BiSbSSe2 (Pm) / HSE06+D3(BJ) (remark: doubtful: it includes the strain energy of another functional's geometry) / energy of mixing from Sb2SSe2 and Bi2SSe2 in the R3m structure 0.574 meV/atom